Computed values

Task: estimate the PBE+D3(BJ) result for Ge substituting for Al in AlBNP (space group P3m1) (1 in 9).
Answer: substitution energy 1.70 eV

Q: What does GGA-PBE give for a substitutional tantalum impurity at the zirconium site (Ta$_{\mathrm{Zr}}$) in AlCWZr (space group P$\bar{6}$m2) (substituted fraction x = 1/8) (remark: doubtful: it includes the strain energy of another functional's geometry)?
A: The substitution energy is 0.28 eV.

Q: What does MACE-MPA-0 (machine-learned potential) give for a substitutional silicon impurity at the nitrogen site (Si$_{\mathrm{N}}$) in w-boron nitride (space group P6$_3$mc) (1-in-18 doping, with -0.75% equibiaxial strain parallel to (0001))?
A: The substitution energy is 12.27 eV.

Q: What does PBE+D3 give for a substitutional lead impurity at the indium site (Pb$_{\mathrm{In}}$) in β-indium monoselenide (space group P6$_3$/mmc) (substituted fraction x = 1/16) (remark: doubtful: it includes the strain energy of another functional's geometry)?
A: The substitution energy is 1.10 eV.

Q: What does r²SCAN give for a substitutional gallium impurity at the silicon site (Ga$_{\mathrm{Si}}$) (site 1 of 8) in C$_7$GeSi$_8$ (space group Pm) (substituted fraction x = 1/16)?
A: The substitution energy is -0.37 eV.

Task: estimate the rev-vdW-DF2 result for substitutional strontium (Sr$_{\mathrm{Rb}}$) in bcc rubidium (substituted fraction x = 1/32) (remark: doubtful: it includes the strain energy of another functional's geometry).
Answer: substitution energy 0.39 eV

Task: estimate the LDA result for a substitutional zinc impurity at the gallium site (Zn$_{\mathrm{Ga}}$) (site 2 of 4) in AlGa$_2$N$_2$P (space group Cm) (substituted fraction x = 1/8) (remark: doubtful: it includes the strain energy of another functional's geometry).
Answer: substitution energy 0.37 eV

Q: What does MACE-MPA-0 (machine-learned potential) give for a substitutional zinc impurity at the aluminum site (Zn$_{\mathrm{Al}}$) (6-fold site) in magnesium aluminate (space group Imma) (substituted fraction x = 1/8)?
A: The substitution energy is 4.88 eV.

Q: What does RPBE give for a substitutional zinc impurity at the indium site (Zn$_{\mathrm{In}}$) in Ga$_2$InN$_3$ (space group P6$_3$mc) (substituted fraction x = 1/6) (remark: doubtful: it includes the strain energy of another functional's geometry)?
A: The substitution energy is 0.23 eV.

Task: estimate the GGA-PBEsol result for a substitutional gallium impurity at the germanium site (Ga$_{\mathrm{Ge}}$) (next to 1 Ge and 3 Si) in Ge$_2$Si$_3$ (space group C2/m) (substituted fraction x = 1/12) (remark: doubtful).
Answer: substitution energy 0.40 eV

Task: estimate the GGA-PBE result for a substitutional nitrogen impurity at the sulfur site (N$_{\mathrm{S}}$) in La$_4$SSe$_3$ (space group Pm$\bar{3}$m) (substituted fraction x = 1/4).
Answer: substitution energy 2.50 eV

Task: estimate the GGA-PBEsol result for a substitutional palladium impurity at the nickel site (Pd$_{\mathrm{Ni}}$) (next to 3 As and 3 Se) in As$_3$Ni$_4$Se$_5$ (space group R3) (substituted fraction x = 1/8).
Answer: substitution energy -0.05 eV

Task: estimate the r²SCAN+rVV10 result for a substitutional carbon impurity at the boron site (C$_{\mathrm{B}}$) in dinickel boride (space group I4/mcm) (substituted fraction x = 1/8).
Answer: substitution energy 2.26 eV

Task: estimate the GGA-PBE result for a substitutional tin impurity at the titanium site (Sn$_{\mathrm{Ti}}$) in N$_3$Ti$_2$Zr (space group P$\bar{3}$m1) (substituted fraction x = 1/8).
Answer: substitution energy 6.53 eV

Q: What does GGA-PBEsol give for a substitutional antimony impurity at the beryllium site (Sb$_{\mathrm{Be}}$) in beryllium fluoride (space group P6$_2$22) (substituted fraction x = 1/9) (remark: doubtful)?
A: The substitution energy is 5.46 eV.

Q: What does SevenNet-l3i5 (machine-learned potential) give for a substitutional tungsten impurity at the sodium site (W$_{\mathrm{Na}}$) in sodium iron arsenide (space group P4/nmm) (substituted fraction x = 1/8)?
A: The substitution energy is 1.55 eV.

Q: What does PBE+D3(BJ) give for a substitutional arsenic impurity at the sulfur site (As$_{\mathrm{S}}$) in SSeW (space group P$\bar{3}$m1) (ε$_{biaxial}$ = +1.5%, strain plane (0001) in the ordered-cell basis, doping level 1/8)?
A: The substitution energy is 1.96 eV.

Task: estimate the MACE-MPA-0 (machine-learned potential) result for a substitutional iodine impurity at the selenium site (I$_{\mathrm{Se}}$) in Cd$_4$SeTe$_3$ (space group P$\bar{4}$3m) (substituted fraction x = 1/4).
Answer: substitution energy 0.39 eV

Task: estimate the PBE+D3(BJ) result for a substitutional tin impurity at the indium site (Sn$_{\mathrm{In}}$) in indium antimonide (substituted fraction x = 1/16) (remark: doubtful: it includes the strain energy of another functional's geometry).
Answer: substitution energy 0.42 eV

Task: estimate the r²SCAN result for a substitutional cadmium impurity at the gallium site (Cd$_{\mathrm{Ga}}$) in GaIn$_2$Sb$_3$ (space group Cm) (substituted fraction x = 1/5) (remark: doubtful).
Answer: substitution energy 0.42 eV

Task: estimate the RPBE result for a substitutional platinum impurity at the palladium site (Pt$_{\mathrm{Pd}}$) in CsCl-type LiPd (substituted fraction x = 1/16) (remark: doubtful: it includes the strain energy of another functional's geometry).
Answer: substitution energy -0.08 eV

Q: What does LDA give for Ga substituting for Sn in SnSi3C4 (space group P3m1) (under +1.5% of biaxial strain in the (0001) plane (on the ordered crystal's own axes), 1 in 4) (remark: doubtful: it includes the strain energy of another functional's geometry)?
A: The substitution energy is -0.39 eV.

Q: What does SevenNet-l3i5+D3(BJ) (machine-learned potential) give for a substitutional indium impurity at the silicon site (In$_{\mathrm{Si}}$) (site 1 of 2) in Ge$_2$N$_8$Si$_3$Sn (space group C2) (substituted fraction x = 1/6)?
A: The substitution energy is 4.49 eV.

Q: What does vdW-DF give for a substitutional vanadium impurity at the chromium site in chromium disilicide (space group I4/mmm) (substituted fraction x = 1/9) (remark: doubtful: it includes the strain energy of another functional's geometry)?
A: The substitution energy is -0.20 eV.

Task: estimate the r²SCAN result for a substitutional lead impurity at the lithium site (Pb$_{\mathrm{Li}}$) in ferroelectric lithium tantalate (space group R3c) (substituted fraction x = 1/8).
Answer: substitution energy 5.29 eV

Q: What does r²SCAN give for Mn substituting for V in V2N3 (space group P-3m1) (1 in 14) (remark: doubtful)?
A: The substitution energy is 1.94 eV.

Task: estimate the GGA-PBE result for a substitutional gallium impurity at the cadmium site (Ga$_{\mathrm{Cd}}$) in CdF$_6$Pt (space group R$\bar{3}$) (substituted fraction x = 1/4).
Answer: substitution energy -0.44 eV

Q: What does GGA-PBEsol give for a substitutional beryllium impurity at the boron site (Be$_{\mathrm{B}}$) in calcite-type gallium borate (space group R$\bar{3}$c) (substituted fraction x = 1/8)?
A: The substitution energy is 2.60 eV.

Task: estimate the GGA-PBEsol result for a substitutional lead impurity at the gallium site (Pb$_{\mathrm{Ga}}$) in gallium arsenide (substituted fraction x = 1/16) (remark: doubtful).
Answer: substitution energy 1.70 eV

Q: What does PET-OMAD-S (machine-learned potential) give for a substitutional bromine impurity at the tellurium site (Br$_{\mathrm{Te}}$) (next to 3 Ta) in MoSe$_2$TaTe$_2$ (space group P3m1) (substituted fraction x = 1/8) (remark: doubtful: it includes the strain energy of another functional's geometry)?
A: The substitution energy is -0.94 eV.

Task: estimate the r²SCAN+SOC result for a substitutional tin impurity at the niobium site (Sn$_{\mathrm{Nb}}$) (14-fold site) in Mo$_4$Nb$_2$Ti (space group Cm) (substituted fraction x = 1/8) (remark: doubtful: it includes the strain energy of another functional's geometry).
Answer: substitution energy -0.26 eV

Task: estimate the PET-OMat-S (machine-learned potential) result for a substitutional phosphorus impurity at the germanium site (P$_{\mathrm{Ge}}$) in GeSi (space group Imm2) (1-in-16 doping, with +1.2% equibiaxial strain parallel to (110)).
Answer: substitution energy 0.07 eV